Q: What does transition-state theory on optB88-vdW//r2SCAN+rVV10 give for bis(cyclopentadienyl)dimethylhafnium adsorbed on a full inhibitor layer of (dimethylamino)trimethylsilane (bound by SiMe3(NMe2) + H* → SiC3H9* + C2H7N; 2.8 per nm²), less one molecule per cell, on amorphous SiO2 with 4.1 OH per nm² (1.45 nm² cell, gas at 10 Pa) (remark: not checked against measurements; one patch of a glass that a learned potential made; the slab has a lower form; with estimated vibrations)?
A: The log10(θ) at adsorption-desorption equilibrium for the intact molecule, 250 °C, reactions ignored is -4.8.

Task: estimate the PBEsol on HSE06 geometries result for Si(N) in wurtzite GaN (charge 0, spin 1/2, about C1 symmetry, nucleus: Ga with 4 N at 1.93 to 1.95 Å, 4.99 Å from the atom with the most spin).
Answer: e²qQ/h for ⁶⁹Ga -6.65 MHz and local spin population from Voronoi analysis 0.008 electrons